Computed values

## low-density amorphous InGaZnO4 (5.24 g/cm³), In atom (bonded to 4 O at 2.03 to 2.13 Å), pristine, quenched model 2
LAK on r²SCAN geometries results
remark: such values missed their lab check, which had only other elements; a learned potential made the glass
¹¹⁵In nuclear quadrupole coupling constant (C_Q): 217 MHz